## HfRh3/GaN (10-10) Schottky contact
r²SCAN with HSE06 band edges results
remark: this method failed its lab check
electron barrier: 1.33 eV
hole barrier: 1.82 eV

## GaSb (100) covered by Sr2In2O5 (100)
r²SCAN+rVV10 results
work of separation: 2.78 J/m²
shortest distance across: 1.81 Å
interface dipole: -0.49 eV

## VCoSi/3C-SiC (110) Schottky contact
r²SCAN with HSE06 band edges results
remark: this method failed its lab check
electron barrier: 0.38 eV
hole barrier: 1.84 eV

## TiN (001)/Si-terminated La2SiO5 (010) stack
r²SCAN+rVV10 with HSE06 band edges results
electron barrier: 1.20 eV

## WSe2/In2Se3-oct van der Waals heterostructure
HSE06 with r²SCAN's spin-orbit shift results
remark: unreliable, as it has next to no gap
calculated lower sheet's gap: 1.504 eV
calculated upper sheet's gap: 1.720 eV

## ZnPtF6 (01-12) covered by BAs (110)
r²SCAN+rVV10 results
work of separation: 0.83 J/m²
shortest distance across: 1.36 Å
interface dipole: -2.59 eV

## CaGe2O5 (100) covered by Mo3Ga (100)
r²SCAN+rVV10 results
remark: this method failed a lab check: work of separation
work of separation: 2.32 J/m²

## P63/mmc Ta2GaC(0001) on P63/mmc Ti2GaC(0001)
r²SCAN+rVV10 results
work of separation: 5.58 J/m²
shortest distance across: 2.95 Å
contact potential: 0.29 eV

## MgTi2O5 (110) covered by MnPt (101)
r²SCAN+rVV10 results
remark: this method failed a lab check: work of separation
work of separation: 1.02 J/m²

## largely disordered Y3Ni/ZrO2, interfacial oxygen 2 nm⁻²
r2SCAN meta-GGA results
remark: a learned potential made the glass; this method failed its lab check
effective work function: 3.559 eV

## Pd(001) on Mo2C(110) (ζ-Fe2N structure)
r²SCAN+rVV10 results
work of separation: 4.20 J/m²
work of adhesion (at most twice the metal's surface energy): 4.20 J/m²
contact angle: 0 degrees
spacing: 1.46 Å

## BePt/ZrO2
r2SCAN meta-GGA results
remark: a learned potential made the glass
work function of the parted electrode: 4.269 eV
unrelaxed work of separation: 2.634 J/m²

## amorphous Be0.7La0.3O1.15 on GaN
dielectric-dependent PBE0 results
remark: a learned potential made the glass
calculated insulator gap: 6.578 eV

## As replacing Ge or Si at the interface of SiO2 grown on Si0.75Ge0.25(001), 1.66 x 10^14 cm^-2
HSE06 hybrid DFT results
remark: a nearly equal site gives another shift; energies inside the oxide are probably several eV too high; an idealized interface; this method failed its lab check
energy relative to the main interface site (in place of Ge, in the interior of Si0.75Ge0.25): -0.11 eV
energy relative to the main interface site (in place of Si, in the second atomic layer of Si0.75Ge0.25): 0.05 eV
energy relative to the main interface site (in place of Ge, in the second atomic layer of Si0.75Ge0.25): 0.00 eV
energy relative to the main interface site (in place of Si, in the interior of SiO2): 6.16 eV

## TiAl(101) on K-ended KMgF3(001) (cubic perovskite structure)
r²SCAN+rVV10 results
remark: the interface didn't stay intact; this method failed a lab check: a work of adhesion's change between two substrates
work of separation: 0.42 J/m²
work of adhesion (at most twice the metal's surface energy): 0.42 J/m²
contact angle: 143 degrees

## Fe/GaN (0001) Schottky contact
r²SCAN with HSE06 band edges results
remark: this method failed its lab check
electron barrier: 0.95 eV
hole barrier: 2.20 eV
lab value: Fe on GaN: Schottky barrier for electrons = 0.85 eV (n-type, chemically cleaned, air-exposed, I-V)

## crystalline Hf3MoC4/Al2O3, interfacial oxygen 2 nm⁻²
r2SCAN meta-GGA results
remark: a learned potential made the glass
work function of the parted electrode: 5.486 eV
unrelaxed work of separation: 3.421 J/m²

## Pm-3m ScPd3(111) on P63/mmc Ru(0001)
r²SCAN+rVV10 results
work of separation: 4.51 J/m²
shortest distance across: 2.76 Å
contact potential: -0.55 eV

## P41212 TeO2(110) on P-3m1 ZrSe2(0001)
r²SCAN+rVV10 results
work of separation: 0.20 J/m²
shortest distance across: 3.30 Å

## Co in place of Ti at the interface of C49-TiSi2(131) on Si(111), 0.65×10¹⁴ per cm²
r2SCAN meta-GGA results
remark: another sort of site lies lower; a nearly equal site gives another shift; an idealized interface; this method failed its lab check
segregation energy (from the interior of C49-TiSi2): -1.52 eV
shift of the electron barrier (doped less clean): -0.04 eV

## Pbcn V2C(110) on Fm-3m Rb2PtCl6(110)
r²SCAN+rVV10 results
shortest distance across: 2.41 Å
interface dipole: -1.56 eV

## HfNb/ZrO2
r2SCAN meta-GGA results
remark: a learned potential made the glass; this method failed a lab check: effective work function on HfO₂
effective work function: 3.789 eV

## NiSi/Si (001) Schottky contact, with interfacial P
r²SCAN with HSE06 band edges results
remark: this method failed its lab check
electron barrier: 0.48 eV
hole barrier: 0.64 eV

## crystalline W3AlN4/ZrO2, interfacial oxygen 4.5 nm⁻²
r2SCAN meta-GGA results
remark: a learned potential made the glass
work function of the parted electrode: 5.847 eV